Crystal	System	Method	Remark	Result
freestanding anatase-phase (I41/amd) TiO2 nanosheet with (101) faces and 6 cation layers	2×1 supercell, non-passivated, 2 Gd_Ti and 1 V_O in each 39 Å² cell, dopants placed in the interior (middle) layers	one-shot HSE06 on r2SCAN+rVV10 orbitals and geometries	not checked against measurements	solution energy (taking up bixbyite Gd2O3 and giving off rutile TiO2) 1.044 eV per Gd
Pca2_1 ZrO2 (001) slab in vacuum (6 cation layers)	polar axis ∥ c, per 1×2 cell of 53 Å²: 2 OH⁻ on the positive face, 2 H⁺ on the negative face, 2 Gd-for-Zr substitutions, 1 O vacancy, with Gd in the surface cation layer at the negative end of the polarization	PBEsol on r2SCAN+rVV10 geometries	not checked against measurements; includes a lasting rearrangement of the host	E_sol (from bixbyite Gd2O3, releasing m-ZrO2) -0.387 eV per Gd